- Rh(cyclo[CCHCHCHCH])(CO)2 adsorbed on Rh(111) precovered with 5.7 CO per nm², 1.57 nm² cell: rev-vdW-DF2 net Bader charge on the adsorbate -0.26 e, work function change on adsorption -0.67 eV, highest harmonic wavenumber of the adsorbate 3113 cm-1
- the aqueous cleavage of the Al-O bond of Al(OH)2(H2O)-OSi(OH)3 (a cluster model of a silicate of Al) by water (helped by NH3), 3 further explicit waters, etchant at 1 mol/L, hydrolysis: ωB97M-V/C-PCM//B3LYP-D4 (remark: this method missed its lab check; includes the metal's uptake of water; the metal may hold too few waters; forms with a further bridge, which can be much lower, were left out) Gibbs energy of the reactant complex relative to the separated reactants (25 °C) -45.3 kJ/mol, Gibbs energy of the transition state relative to the separated reactants (Al-O breaks, 25 °C) 40.4 kJ/mol, Gibbs energy of the product complex relative to the separated reactants (25 °C) -32.8 kJ/mol
- tricarbonyl(1,3-cyclohexadiene)ruthenium adsorbed on Si(100)-(2×1), with one OH and one H on each dimer, and every OH on the same side of the row, coverage 0.85 per nm², intact: r2SCAN+rVV10 shortest hydrogen bond (O-H···O, from the surface's H to the acceptor) 1.96 Å, largest change in Ru-C bond length on adsorption -0.010 Å
- MoOCl2(ads) → MoOCl(ads) + Cl(ads) on the Mo(110) surface: rev-vdW-DF2 (remark: this method puts whole depositions too far uphill) reaction energy (each species adsorbed separately) -0.69 eV
- gaseous SnCpCl3, name: trichloro(cyclopentadienyl)tin: ωB97M-V//ωB97X-D3(BJ) Sn 5s share of the extra electron's orbital in the relaxed anion 30 %, C 2p share of the extra electron's orbital in the relaxed anion 29 %, Cl 3p share of the extra electron's orbital in the relaxed anion 23 %, Sn 5p share of the extra electron's orbital in the relaxed anion 13 %, root-mean-square radius of the extra electron's orbital in the relaxed anion 2.4 Å
- AgSbTe2 (R-3m), r2SCAN structure: LAK + Boltzmann transport with a constant relaxation time (remark: the same calculation in r2SCAN missed its lab check on Hall coefficients for a constant mean free path; without dispersion, so weakly bound layers or chains may lie too far apart; the lattice has imaginary phonons at 295 K in one or more functionals; the mean Hall coefficient's sign depends on the scattering that is assumed) ordinary weak-field Hall coefficient at 295 K (negative if electron-like) (field along a) -22.0 ×10⁻¹⁰ m³/C, ordinary weak-field Hall coefficient at 295 K (negative if electron-like) (field along c) -12.0 ×10⁻¹⁰ m³/C, ordinary weak-field Hall coefficient at 295 K (negative if electron-like) (averaged over directions) -18.6 ×10⁻¹⁰ m³/C
- the gas-phase dissociative electron attachment e⁻ + HfMeF → HfF⁻ + CH3: PBE0-D3(BJ)//ωB97X-D3(BJ) (remark: not checked against measurements; the spin-orbit correction may lower a closed shell slightly too much) thermochemical threshold energy at 0 K 2.67 eV
- a C dangling bond (backed by three Si) with added F near the interface of SiO2 on the polar faces of 4H-SiC (model 3), 0.9 Å into the 4H-SiC from interface 2, the C face, (000-1), of 4H-SiC against SiO2: DFT-HSE06 (remark: one site in one model; the site was built around H, so may be tight; a lower structure may be missing; not checked against measurements) binding energy (positive if bound) relative to interstitial F 7.1 Å into the 4H-SiC (Fermi level at the VBM of 4H-SiC) 4.10 eV, binding energy (positive if bound) relative to interstitial F 7.1 Å into the 4H-SiC (Fermi level at mid-gap of 4H-SiC) 4.51 eV, binding energy (positive if bound) relative to interstitial F 7.1 Å into the 4H-SiC (Fermi level at the CBM of 4H-SiC) 1.62 eV
- slab model of the orthorhombic Pca21 Hf0.5Zr0.5O2 (001) surface (free-standing, 6 cation layers), polar axis c, Hf and Zr in alternate planes, 1×2 cell, with 2 × (OH⁻ added on the positive face and H⁺ added on the negative face), doped with 1 Si for Hf per 53 Å² cell, dopants in the middle layers: r2SCAN+rVV10 (remark: not checked against measurements; the doped film is only metastable) solution energy (taking up α-cristobalite and giving off monoclinic HfO2) 1.292 eV per Si
- amorphous InGaZnO4 generated with a cooling rate of 3 K/ps, Ga atom (bonded to 5 O at 1.83 to 2.21 Å), defect-free, quenched sample 1: HSE06 on r2SCAN geometries (remark: such values missed their lab check; a learned potential made the glass) quadrupole coupling C_Q of ⁷¹Ga -13.7 MHz
- hydroxylated (101) surface of α-cristobalite SiO2, 4.9 OH nm⁻², all single silanols, reaction O-WCl4* + H2O → O-WCl3(OH)* + HCl (co-reactant's ligand exchange; following O-H* + WCl5 → O-WCl4* + HCl; the grafted W is bonded to one O and one OH of the surface), 1.63 nm² cell: HSE06-D3(BJ)//r2SCAN+rVV10 (remark: not checked against measurements) adsorption energy before reaction (negative if bound) -1.35 eV, reaction energy (from the separated reactants to the separated products) 0.13 eV, reaction energy (from the separated reactants to the separated products, at the best site found) -0.13 eV, reaction energy (from the separated reactants to the adsorbed products, before desorption) -0.21 eV, desorption energy of the gaseous product 0.34 eV
- 4H-SiC(0001), with one H on each top Si atom, after replacing 12.2 H per nm² by F, removal of one surface atom as CF4(g), 0.98 nm² cell: r2SCAN+rVV10 (remark: not checked against measurements; a rebuilt layer, which a real surface needn't reach; an upper bound; on the hexagonally stacked one of this polytype's two terraces) removal energy (at the easiest site found, with any ligands taken from the surface) 15.28 eV
- vacuum-separated HfO2 (-111) slab containing 6 cation layers and constructed from the monoclinic structure (space group P21/c), bare, doped with 2 Sm for Hf and 1 O vacancy per 44 Å² cell, dopants in the second cation layer: r2SCAN on r2SCAN+rVV10 geometries (remark: not checked against measurements) solution energy (taking up bixbyite Sm2O3 and giving off monoclinic HfO2) 0.557 eV per Sm, change on doping in the vacuum-level step (face near the dopants minus far face) 0.03 eV
- aqueous cleavage of the Si-H bond of Si(OSiH3)(SiH3)(OH)-H (a cluster model of silicon with oxygen) by HF2⁻, 3 further explicit waters, etchant at 1 mol/L, associative path: ωB97M-V/SMD//B3LYP-D4 (remark: this method missed its lab check) Gibbs energy of the reactant complex relative to the separated reactants (25 °C) 18.7 kJ/mol, Gibbs energy of the first transition state relative to the separated reactants (Si-F forms, 25 °C) 40.9 kJ/mol, Gibbs energy of the intermediate relative to the separated reactants (adduct, 25 °C) 25.4 kJ/mol, Gibbs energy of the second transition state relative to the separated reactants (Si-H breaks and H transfer, 25 °C) 42.9 kJ/mol, Gibbs energy of the product complex relative to the separated reactants (25 °C) -84.9 kJ/mol
- gas-phase dissociative ionization e⁻ + TeMe(SMe) → Te(SMe)⁺ + CH3 + 2 e⁻: r2SCAN-D4//ωB97X-D3(BJ) (remark: not checked against measurements; a ground state's spin is unsure) thermochemical threshold energy at 0 K 10.01 eV
- fluorine-terminated bixbyite-type Y2O3(111) with a F surface density of 3.1 nm⁻², reaction Y* + F* + CH4(g) → Y(CH3)* + HF(g) at a top Y atom (originally bonded to 3 O and 3 F), 1.94 nm² cell: r2SCAN+rVV10 (remark: not checked against measurements) reaction energy of the ligand's uptake 3.06 eV
- β-trisilicon tetranitride, point defect Y_{Si}, charge -1: DFT-r2SCAN on-site force constant of Y (softest direction) 20.8 eV/Å², on-site force constant of Y (intermediate direction) 25.0 eV/Å², on-site force constant of Y (stiffest direction) 31.3 eV/Å²
- the reaction Ni(CH3CH(CH2)CH3)Cl* + H* → NiCl* + CH3CH(CH3)CH3* on Al/Ni-terminated NiAl(110): r2SCAN+rVV10//rev-vdW-DF2 (remark: this method puts whole depositions too far uphill) reaction energy (each species adsorbed separately) -0.03 eV
- a-Ta2O5 (4.7 OH/nm²), tetrakis(dimethylamido)hafnium adsorbed on a full inhibitor layer of aniline (bound by aniline + OH* → C6H6N* + H2O; 3.9 per nm²), less one molecule per cell,, 1.27 nm² cell: transition-state theory on optB88-vdW//r2SCAN+rVV10 (remark: not checked against measurements; one patch of a glass that a learned potential made; the slab has a lower form; with estimated vibrations) Arrhenius activation energy of molecular desorption (250 °C) 0.89 eV, log10 of the rate constant of molecular desorption in s⁻¹ (150 °C) 8.5, log10 of the rate constant of molecular desorption in s⁻¹ (250 °C) 10.5, log10 of the rate constant of molecular desorption in s⁻¹ (350 °C) 11.9
- gaseous BCl(NMe2)⁻, singlet, anion of: chloro(dimethylamido)boron: ωB97X-D3(BJ) Hirshfeld charge on the B atom -0.36 e, Hirshfeld charge on the Cl atom -0.34 e, Hirshfeld charge on the dimethylamido ligand -0.31 e
- wurtzite AlN with Ga on 16.7% of the cation sites and La on 16.7% of the cation sites, stress-free, one quasi-random Al32Ga8La8N48 cell: DFT-r2SCAN static permittivity perpendicular to c (at fixed strain) 11.87, static permittivity along c (at fixed strain) 13.59
- Zr(OEt)4 adsorbed on hydroxylated α-Al2O3(0001), with 15.3 bridging OH per nm², coverage 0.73 per nm², intact: r2SCAN+rVV10 net Bader charge on the adsorbate 0.02 e, vacuum level shift on adsorption -0.22 eV
- Ba-substituted perovskite SrTiO3 (4 Ba on Sr sites per 8 formula units), one quasi-random cell, (001) film at -2% biaxial strain, space group P42mc, pseudocubic axes a ≤ b, single domain at 0 K and fixed strain: DFT-PBEsol (remark: the same calculation in r2SCAN+rVV10 missed its lab check; for one orientation of the dopants; the cell is polar, so this may be a frozen ferroelectric's response; omits the quantum motion that keeps real SrTiO3 non-polar) permittivity between fields of ±1 MV/cm (normal to the film) 30.0, polarization induced by 1 MV/cm (normal to the film, in the stiffer sense) 2.47 μC/cm², energy density stored at 1 MV/cm (normal to the film, in the stiffer sense) 1.22 J/cm³
- adsorbate-free (111) surface of CoSi2 with Si/Co/Si as its top three atomic layers, N atom (in C2H6N; bonded to 2 C, and to Si of the surface) of reacted Sn(NMe2)4 (split into C6H18N3Sn (on Co and Si) and C2H6N (on Si)), coverage 0.91 per nm²: r2SCAN on r2SCAN+rVV10 geometries (remark: other products may be lower) Bader charge of N (ground state) -1.53 e, Bader charge of N (with the core hole, counting its charge) -1.34 e, adsorbate's gain of Bader electrons with the core hole (which overstates the charge transfer) 0.49